r²SCAN+U gives Fe₂O₉P₂ (C2/c) a volume of 15.2 Å³ per atom.
HSE06 gives the hafnium titanium oxide HfTi₂O₅ (P2₁/c) a volume of 10.8 Å³ per atom.
r²SCAN predicts that In3C2 (P-1) has a volume of 20.4 Å³ per atom.
r²SCAN+rVV10 predicts that Sc2V3Sb4 (I4/mmm) has a volume of 20.6 Å³ per atom.
r²SCAN gives the cobalt palladium carbide Co₃Pd₃C (P31m) a volume of 12.5 Å³ per atom.
r²SCAN+rVV10 predicts that CmPS₃ (Pnma) has a volume of 24.2 Å³ per atom.
r²SCAN gives the barium nickel selenide BaNi₃Se₄ (P2) a volume of 24.4 Å³ per atom.
r²SCAN predicts that Mn4Ir2PtGa (Imm2) has a volume of 14.2 Å³ per atom.
r²SCAN predicts that the manganese indium arsenide MnInAs (P4/nmm) has a volume of 23.7 Å³ per atom.
r²SCAN gives the Ti-Sn compound TiSn₃ (Cmce) (without spin polarization) a volume of 25.2 Å³ per atom.
r²SCAN+rVV10 gives CsScGeI6 (F-43m) a volume of 44.0 Å³ per atom.
SCAN gives the ruthenium technetium oxide RuTcO₄ (P-42₁m) a volume of 10.7 Å³ per atom.